Calculated properties

[DFT (LDA)] beta-magnesium molybdate [C2/m], Cu substitutional on Mg (CuMg) (site 1 of 2), 1 in 4: net spin moment of the cell = 1 μB, largest spin moment on one atom = 0.636 μB
[r2SCAN+D3(BJ)-ATM] barium bismuth aluminum oxide BaBi₂Al₂O₇ [R32], Ge substitutional on Bi (GeBi), 1 in 8: net spin moment of the cell = 1 μB, largest spin moment on one atom = 0.120 μB
[DFT-r2SCAN] niobium vanadium manganese selenide NbVMnSe₄ [P1], Te substitutional on Se (Te_Se) (next to 1 Mn, 1 Nb and 2 V), 1 in 16: net spin moment of the cell = 0.001 μB, largest spin moment on one atom = 4.374 μB
[DFT-PBEsol] Ba3Zr2TiO9 [P-3m1], neutral O vacancy (next to 2 Zr), 30-atom cell (remark: doubtful): net spin moment of the cell = 0.188 μB, largest spin moment on one atom = 0.013 μB
[DD-r2SCANH] Rb2AgCrCl6 [Fm-3m], neutral Ag-on-Cr antisite, 40-atom cell (remark: doubtful): net spin moment of the cell = 11 μB
[r2SCAN+rVV10] 8H-silicon carbide [P6₃mc], In substitutional on Si (InSi) (site 3 of 4), 12.5% In (remark: doubtful): net spin moment of the cell = 0.235 μB, largest spin moment on one atom = 0.154 μB
[DFT-PBEsol] CdGa2O4 [P-42m], neutral Cd vacancy, 28-atom cell: net spin moment of the cell = 2 μB, largest spin moment on one atom = 0.407 μB
[DFT-r2SCAN] CoSi31 [R3], close pair (remark: doubtful: the moment doesn't fit the electron count, so bands are partly filled on this k-mesh): net spin moment of the cell = 2.372 μB, largest spin moment on one atom = 1.639 μB